First-principles data

| compound | symmetry | system | method | result |
|---|---|---|---|---|
| NpS2 | P4/nmm | - | HISS | maximum local spin moment 3.594 Bohr magnetons |
| TaMoFe4 | P-3m1 | - | MACE-MPA-0 (machine-learned potential) | elastic stiffness c44 68.84 GPa; Poisson's ratio ν_H in the Hill approximation 0.325; longitudinal sound velocity v_l (polycrystalline) 5.197 km/s; polycrystalline transverse sound velocity 2.647 km/s; Debye temperature Θ_D from the average sound velocity 378.1 K |
| MgSn3O4 | P4mm | at 0.5 GPa | MACE-MPA-0+D3(BJ) (machine-learned potential) | V/N 17.4 Å³/atom |
| TiV4Cr | F-43m | - | PET-OMat-S (machine-learned potential) | V/N 14.0 Å³/atom |